Calculated properties

compound, space group, functional, bulk modulus [GPa]
Pt4CaP6, R-3, DFT-r2SCAN, 159
Zr3N2Se2, R-3m, DFT-r2SCAN, 57